## single-layer NbOI₂ with the NbOI₂ structure, +1% equibiaxial strain, relaxation seeded with a polar structure
LDA results
remark: the same calculation in r2SCAN+rVV10 missed its lab check
metal off-centering along the M–O chain direction: 0.058 Å